First-principles data

When paramontroseite VO2 (+1.8% shear deformation between [001] and [100]) is calculated with TPSS, the magnetic moment per atom is 0.33 μ_B/atom.

When Rh2Cu3 [I4/mmm] (at 4 GPa) is calculated with HISS (remark: doubtful: it relaxed to a cell whose proportions differ from the given one's by over 8%), the magnetic moment per atom is 0.49 μ_B/atom.

We ran PBEsol on V2AlZn5 [C222] and found that its magnetic moment per atom is 0.56 μ_B/atom.

When Ni2MnCu [C2/c] is calculated with r²SCAN+rVV10 (remark: not the ground state), the magnetic moment per atom is 1.24 μ_B/atom.